Calculations on trigonal Al<sub>2</sub>NP [P3m1] with DFT (PBEsol) (remark: doubtful: it includes the strain energy of another functional's geometry) yield a ΔH<sub>f</sub> of -0.71 eV/atom.
Calculations on tetragonal TiMoN [I4<sub>1</sub>md] with vdW-DF-C09 yield a calculated band gap E<sub>g</sub> of 0.00 eV.
With MACE-MPA-0 (machine-learned potential), we obtain for Cu4Al3 [R-3m] a c<sub>44</sub> of 37.81 GPa.
With DFT (PBE), we obtain for Mg substituting for Ti in ScTiN2 [Pmmn] (1 in 8) a unit-cell edge length a of 3.086 Å, a lattice constant b of 4.389 Å, a c-axis lattice parameter of 6.203 Å, an average distance from the impurity site to the 6 nearest atoms of 2.206 Å and a volume change per atom of 0.427 %.
With DFT (PBEsol), we obtain for the (0001) surface of InGaO3 [R-3] (18.8 Å film) a CBM depth below vacuum of 4.51 eV.
With DFT (PBEsol), we obtain for cubic ordered Ni<sub>2</sub>Si<sub>0.5</sub>Ge<sub>0.5</sub>O<sub>4</sub> [F-43m] a θ<sub>D</sub>^el of 585.4 K.
Calculations on the (100) surface of orthorhombic Y<sub>2</sub>AlSi<sub>2</sub> [Immm] (slab thickness = 8.2 Å) with DFT (PBEsol) yield an electron work function of 3.39 eV.
Calculations on the (100) surface of tetragonal In<sub>2</sub>GaP<sub>3</sub> [I-4m2] (slab thickness = 10.1 Å) with HSE06@PBE yield a CBM depth below vacuum of 3.96 eV.